Computed values

Calculations on W3TaSSe7 (space group Cm) with r2SCAN+D3(BJ) yield a lattice constant a of 26.44 Å, a unit cell dimension b of 3.322 Å, a c lattice constant of 5.753 Å, a calculated density of 8.868 g/cm^3, a mean NN distance of 2.506 Å and a conventional unit-cell parameter β of 102.5 degrees.